Simulation summary

compound & system & method & remark & baseline mean ICOHP per surviving Si–Co back bond, prior to modification, surface Si that goes on to bond 2 added N [eV] & ⟨ICOHP⟩ of intact Si–Co backbonds, after modification, surface Si with 2 added N [eV] \\
\hline
initially bare CoSi2(111), ending in a Si-Co-Si trilayer, after adsorbing 8.2 N per nm² & 1.10 nm² cell & r²SCAN+rVV10 & a rebuilt layer, which a real surface needn't reach; from a provisional projection & -2.11 & -2.39 \\